Computed values

- symmetric [1-10] tilt grain boundary on the (112) plane of C11b MoSi$_{2}$ containing Zn in place of Si, 4.89 solute atoms per nm²: r²SCAN shortest zinc-silicon distance 2.25 Å, shortest zinc-molybdenum distance 2.54 Å, Bader charge of the Zn solute -0.03 e, increase in normal expansion over the pure, solute-free grain boundary 0.05 Å